Computed values

At the HSE06 hybrid DFT level, an adatom of Sb on free-standing monolayer h-BN (remark: lacks dispersion, which matters here; not checked against measurements) shows a binding energy of the free neutral atom to the sheet (positive if bound) of 0.01 eV.

According to rev-vdW-DF2, an adatom of Se on free-standing monolayer WSe2 (2H) under 2% biaxial compression (remark: not checked against measurements) has a binding energy of the free neutral atom to the sheet (positive if bound) of 1.37 eV.

According to r²SCAN+rVV10, an adatom of Cl on free-standing monolayer arsenene (buckled honeycomb) (remark: not checked against measurements) has a binding energy of the free neutral atom to the sheet (positive if bound) of 1.63 eV.

At the rev-vdW-DF2 level, the Cu adatom defect in free-standing monolayer InSe (remark: the same atoms are lower as another defect; not checked against measurements) shows a binding energy of the free neutral atom to the sheet (positive if bound) of 1.58 eV.

At the r²SCAN+rVV10 level, an adatom of O on free-standing monolayer MoS2 (2H) under 2% biaxial compression (remark: not checked against measurements) shows a binding energy of the free neutral atom to the sheet (positive if bound) of 3.37 eV.

At the rev-vdW-DF2 level, Bi adatom on free-standing monolayer 2H-MoSe2 (remark: not checked against measurements) shows a binding energy of the free neutral atom to the sheet (positive if bound) of 0.41 eV.

According to r²SCAN+rVV10, interstitial N inside the layer in free-standing monolayer ZrNCl (β) (remark: not checked against measurements) has a binding energy of the free neutral atom to the sheet (positive if bound) of 1.29 eV.

According to HSE06 hybrid DFT, an adatom of Bi on free-standing monolayer GaS (remark: not checked against measurements) has a binding energy of the free neutral atom to the sheet (positive if bound) of 0.02 eV.

According to HSE06 hybrid DFT, freestanding 1T-PtSe2 monolayer with one Ni adatom (remark: not checked against measurements) has a binding energy of the free neutral atom to the sheet (positive if bound) of 1.79 eV.

At the r²SCAN+rVV10 level, interstitial N inside the layer in free-standing monolayer 2H-WS2 (remark: the same atoms are lower as another defect; not checked against measurements) shows a binding energy of the free neutral atom to the sheet (positive if bound) of 1.06 eV.

At the rev-vdW-DF2 level, an adatom of Hf on free-standing monolayer 1T-SnS2 (remark: depends on the cell's size; a carrier spreads over the cell; the same atoms are lower as another defect; not checked against measurements) shows a binding energy of the free neutral atom to the sheet (positive if bound) of 7.18 eV.

At the r²SCAN+rVV10 level, an adatom of Pd on free-standing monolayer 2H-MoTe2 (remark: not checked against measurements) shows a binding energy of the free neutral atom to the sheet (positive if bound) of 2.88 eV.

According to rev-vdW-DF2, freestanding 1T-HfS2 monolayer with one Ti adatom (remark: not checked against measurements) has a binding energy of the free neutral atom to the sheet (positive if bound) of 4.80 eV.

According to HSE06 hybrid DFT, Zr interstitial impurity inside a free-standing octahedral (1T) ZrS2 monolayer (remark: depends on the cell's size; the same atoms are lower as another defect; not checked against measurements) has a binding energy of the free neutral atom to the sheet (positive if bound) of 4.81 eV.

According to r²SCAN+rVV10, one Ge adatom on unsupported puckered single-layer GeS (remark: not checked against measurements) has a binding energy of the free neutral atom to the sheet (positive if bound) of 2.35 eV.

According to r²SCAN+rVV10, one Ti adatom on unsupported puckered single-layer SnS (remark: the same atoms are lower as another defect; depends on the cell's size; not checked against measurements) has a binding energy of the free neutral atom to the sheet (positive if bound) of 2.80 eV.